Computed values

Task: estimate the r²SCAN+rVV10 result for tetragonal MoSi2(001) on an anti-Ruddlesden-Popper Ca4P2O(001) substrate (remark: this method failed a lab check: work of separation).
Answer: work of separation per unit area 1.23 J/m^2

Q: What does r²SCAN+rVV10 give for P21/c Ba2TiO4(10-1) on F-43m ZnTe(110)?
A: The work of separation per unit area is 0.77 J/m^2, the closest atomic contact across the interface is 1.91 Å and the interfacial dipole is -1.85 eV.

Task: estimate the r²SCAN+rVV10 result for Fm-3m Pb(100) on I41/a HfGeO4(001) (remark: this method failed a lab check: work of separation).
Answer: work of separation per unit area 0.36 J/m^2

Task: estimate the r²SCAN+rVV10 result for orthorhombic ScAlN2(010) [wurtzite (10-10)] on a λ-NdBO3(101) substrate.
Answer: work of separation per unit area 1.77 J/m^2, closest atomic contact across the interface 2.15 Å and interfacial dipole -0.40 eV

Task: estimate the r²SCAN+rVV10 result for fcc Ni(100) on a rhombohedral Ni3S2(10-11) substrate.
Answer: work of separation per unit area 2.86 J/m^2, closest atomic contact across the interface 2.16 Å and ΔΦ (Ni relative to Ni3S2) 0.26 eV

Q: What does r²SCAN+rVV10 give for WC-type MoP(10-11) on a C15 NdMg2(110) substrate?
A: The work of separation per unit area is 2.79 J/m^2, the closest atomic contact across the interface is 2.63 Å and the ΔΦ (MoP relative to NdMg2) is 0.66 eV.

Q: What does r²SCAN+rVV10 give for Os(0001)/NiSi(210) (remark: this method failed its lab check)?
A: The interface separation energy is 4.18 J/m^2, the adhesion energy W_ad (capped at twice the metal's surface energy) is 4.18 J/m^2 and the angle of contact is 81 °.

Task: estimate the r²SCAN+rVV10 result for tetragonal MoO2(100) on a tetragonal Nb4O5(100) substrate.
Answer: work of separation per unit area 3.42 J/m^2, closest atomic contact across the interface 1.93 Å and ΔΦ (MoO2 relative to Nb4O5) 2.00 eV

Task: estimate the r²SCAN+rVV10 result for cubic La2Hf2O7(110) on an orthorhombic LaGaO3(001) substrate.
Answer: work of separation per unit area 1.07 J/m^2, closest atomic contact across the interface 2.03 Å and interfacial dipole -0.59 eV

Q: What does r²SCAN+rVV10 give for tetragonal Y2BiO2(001) on a cubic MgRh2O4(100) substrate (remark: this method failed a lab check: work of separation)?
A: The work of separation per unit area is 3.63 J/m^2.

Task: estimate the r²SCAN+rVV10 result for P212121 BaSiO3(001) on Pmc21 InGaN2(110) [wurtzite (10-10)].
Answer: work of separation per unit area 1.47 J/m^2, closest atomic contact across the interface 1.98 Å and interfacial dipole -1.91 eV

Q: What does r²SCAN+rVV10 give for hexagonal TiB2(10-11) on a cubic TiCoSb(110) substrate (remark: this method failed a lab check: work of separation)?
A: The work of separation per unit area is 3.06 J/m^2.

Q: What does r²SCAN+rVV10 give for monoclinic NbSb2(20-1) on an orthorhombic NbB(111) substrate?
A: The work of separation per unit area is 2.39 J/m^2, the closest atomic contact across the interface is 2.39 Å and the ΔΦ (NbSb2 relative to NbB) is 0.57 eV.

Q: What does r²SCAN+rVV10 give for Pd(111)/Ti-terminated TiB2(0001) (remark: this method failed its lab check)?
A: The interface separation energy is 5.78 J/m^2, the adhesion energy W_ad (capped at twice the metal's surface energy) is 3.78 J/m^2 and the angle of contact is 0 °.

Task: estimate the r²SCAN+rVV10 result for trigonal ZrSe2(0001) on a rhombohedral AlF3(10-11) substrate.
Answer: work of separation per unit area 0.14 J/m^2, closest atomic contact across the interface 3.11 Å and interfacial dipole -0.23 eV

Q: What does r²SCAN+rVV10 give for B2 VTc(111) on a tetragonal TlAlF4(001) substrate (remark: this method failed a lab check: work of separation)?
A: The work of separation per unit area is 0.94 J/m^2.